First-principles data

compound; space group; system; theory; workfunction [eV]; expt.
YPdSi₂ (131) surface; Cmcm; -; r2SCAN+rVV10; 4.33; -
Li₂Zr₃N₄ (0001) surface; P6₃/mmc; -; r2SCAN meta-GGA; 2.19; -
DyMgB₄ (201) surface; Cmmm; -; r2SCAN meta-GGA; 3.60; -
Gd₂Ir₃Zn (21-31) surface; R-3m; -; r2SCAN meta-GGA; 3.51; -
HfZrCu (116) surface; P4/nmm; -; r2SCAN meta-GGA; 3.40; -
CaFeCoB₆ (110) surface; Imm2; -; r2SCAN meta-GGA; 3.62; -
Na₂BaO (111) surface; P4/nmm; -; r2SCAN meta-GGA; 2.15; -
SrCu2Ge2; I4/mmm; (102) surface; r2SCAN+rVV10; 3.30; -
K (111) surface; P6₃/mmc; -; r2SCAN meta-GGA; 2.31; K (Im-3m): work function = 2.25 eV (approximate, photoelectric threshold)
TiNb₂C₃ (110) surface; I4/mmm; -; r2SCAN meta-GGA; 3.64; -
YTaIr2Sb2; I-42d; (102) surface; r2SCAN meta-GGA; 3.96; -
Zr₅SnTe₂ (101) surface; I4/mcm; -; r2SCAN+rVV10; 3.75; -
Mo₂TcSi (221) surface; P4₂/mmc; -; r2SCAN meta-GGA; 4.23; -
CoAl₃ (10-11) surface; P6₃/mmc; no spin; r2SCAN meta-GGA; 4.24; -
Ca3AlO; Pm-3m; (210) surface; r2SCAN meta-GGA; 2.77; -
CoGa₄ (11-26) surface; R-3m; no spin; r2SCAN meta-GGA; 4.44; -
Co5Te8; P-3m1; (0001) surface; r2SCAN meta-GGA; 4.55; -
Cu₂Au (010) surface; Cmmm; -; r2SCAN meta-GGA; 4.81; -
Ni₈Pt (101) surface; I4/mmm; -; r2SCAN meta-GGA; 4.59; -
Sn₃SbTe₂ (010) surface; Immm; -; r2SCAN+rVV10; 4.49; -
α-Ti₃SiC₂ (10-12) surface; -; -; r2SCAN meta-GGA; 3.49; Ti3SiC2 (P63/mmc): work function = 5.07 eV
YbGa₂N₂ (11-22) surface; P6₃/mmc; -; r2SCAN meta-GGA; 3.59; -
Mo₂Tc (110) surface; I4/mmm; -; r2SCAN+rVV10; 4.78; -
CsInBiSb3; Pnma; (013) surface; r2SCAN+rVV10; 3.64; -